Computed values

Crystal & Space group & Case & Functional & Remark & Electron affinity [eV] \\
\hline
BiSbSe3 & R3m & sheet, 2 layers & PBE+D3(BJ) & doubtful & 4.98 \\
T2-MgAl2C2 (10-11) & P-3m1 & 10.5 Å thick layer & PW91 & - & 1.93 \\
rhombohedral ordered Cd0.5Zn0.5Te (11-20) & R3m & 9.0 Å thick layer & DFT-PBE & - & 3.78 \\
zircon (ZrSiO4) & - & (110) facet, 4.7 Å thick layer & DFT-PBE & - & 3.82 \\
rhombohedral ordered Ga0.5Al0.5P (11-20) & R3m & 7.7 Å thick layer & HSEsol & - & 4.16 \\
orthorhombic ordered Sn0.5Si0.25Ge0.25 (110) & Imm2 & 4.1 Å film with H-terminated surfaces & WC & - & 3.24 \\
monoclinic Ge2Sb2Te5 (010) & Cm & 12.2 Å thick layer & DFT-HSE06 & - & 4.05 \\
orthorhombic PbSnS2 (lead tin sulfide) & Amm2 & (010) facet, 10.2 Å thick layer & DFT-r2SCAN & - & 3.80 \\